Simulation summary

triclinic SnGe4Si in #1, As atom occupying a Sn lattice site (As_Sn), 1/6 substitution by MACE-MPA-0 (machine-learned potential) => substitutional energy 0.02 eV